Calculations on P substituting for O (PO) (site 1 of 3) in Ag₂BiO₃ (No. 34) (1/12 substitution) with r2SCAN yield a lattice constant a of 6.301 Å, a lattice constant b of 6.312 Å, a lattice constant c of 9.744 Å, a mean distance from the doped site to its 3 nearest neighbours of 2.532 Å and a change in volume per atom of 5.609 %.
With HSE06, we obtain for Zn substituting for In (ZnIn) in I₅InPb₂ (No. 69) (1/4 substitution) a lattice constant a of 12.64 Å, a lattice constant b of 12.60 Å, a lattice constant c of 15.59 Å, a mean distance from the doped site to its 10 nearest neighbours of 3.727 Å and a change in volume per atom of -0.586 %.
Calculations on Ga₂LaNi₄Zr (No. 187) with r2SCAN yield a lattice constant a of 4.123 Å and a lattice constant c of 8.779 Å.
Calculations on a (100)-oriented slab of AlCaGaZn₂ (~10 Å thick ({100} of the parent tetragonal lattice)) with PBEsol yield a lattice constant a of 4.074 Å, a lattice constant b of 11.15 Å, a mean distance to the nearest neighbour of 2.629 Å and a height between the outermost atoms of 8.489 Å.
With r2SCAN, we obtain for MoTaW₂ (No. 71) a lattice constant a of 3.189 Å, a lattice constant b of 4.492 Å, a lattice constant c of 9.079 Å, a density of 16.46 g/cm³, a mean distance to the nearest neighbour of 2.746 Å and a shortest distance between two atoms of 2.744 Å.
With PBEsol, we obtain for Br substituting for I (3-fold site) in AmI2 (P21/c) (1 in 16) a lattice constant a of 7.236 Å, a lattice constant b of 8.019 Å, a lattice constant c of 7.684 Å, a mean distance from the doped site to its 3 nearest neighbours of 3.040 Å and a change in volume per atom of -0.602 %.
Calculations on Mn substituting for Ir (MnIr) in Ir₂MoTa (No. 123) (1/16 substitution) with r2SCAN yield a lattice constant a of 3.954 Å, a lattice constant c of 3.906 Å, a mean distance from the doped site to its 12 nearest neighbours of 2.796 Å and a change in volume per atom of 0.005 %.
Calculations on Ag₆As₂Sr (No. 123) with r2SCAN yield a lattice constant a of 4.246 Å and a lattice constant c of 10.01 Å.
Calculations on Cr substituting for Al in tau-MnAl (P4/mmm) (1 in 16) with r2SCAN (remark: doubtful) yield a lattice constant a of 2.728 Å, a lattice constant c of 3.607 Å, a mean distance from the doped site to its 12 nearest neighbours of 2.670 Å and a change in volume per atom of 0.113 %.
Calculations on Sr substituting for Ba (SrBa) in Ba₂GaIrN (No. 123) (1/12 substitution) with r2SCAN yield a lattice constant a of 5.838 Å, a lattice constant c of 3.748 Å, a mean distance from the doped site to its 2 nearest neighbours of 2.825 Å and a change in volume per atom of -1.076 %.
With r2SCAN, we obtain for Te substituting for Se (TeSe) (5-fold site) in BaBiSe₃ (No. 2) (1/18 substitution) a lattice constant a of 5.849 Å, a lattice constant b of 8.257 Å, a lattice constant c of 8.367 Å, a mean distance from the doped site to its 5 nearest neighbours of 3.316 Å and a change in volume per atom of 1.543 %.
Calculations on I substituting for Br (IBr) in BrCl₆Cs₂Cu (No. 139) (1/4 substitution) with r2SCAN yield a lattice constant a of 7.652 Å, a lattice constant c of 10.71 Å, a mean distance from the doped site to its 2 nearest neighbours of 2.517 Å and a change in volume per atom of 1.536 %.
Calculations on F substituting for O (FO) (next to 2 Fe and 2 Ti) in FeO₅Ti₂ (No. 2) (1/20 substitution) with r2SCAN yield a lattice constant a of 5.123 Å, a lattice constant b of 5.700 Å, a lattice constant c of 7.096 Å, a mean distance from the doped site to its 4 nearest neighbours of 2.230 Å and a change in volume per atom of 1.005 %.
Calculations on Ba₃Nb₂S₇ (No. 139) with r2SCAN yield a lattice constant a of 4.843 Å and a lattice constant c of 25.53 Å.
With r2SCAN, we obtain for Bi substituting for vanadium (Bi_{V}) in B-O₅V₂ (No. 15) (1/8 substitution) a lattice constant a of 12.11 Å, a lattice constant b of 4.712 Å, a lattice constant c of 5.393 Å, a mean distance from the doped site to its 3 nearest neighbours of 2.050 Å and a change in volume per atom of 4.802 %.
In the lab, KO3Ta (Pm-3m) shows a = 3.989 Å (single crystal). With PBEsol, we obtain for KO₃Ta (No. 221) a lattice constant a of 3.985 Å.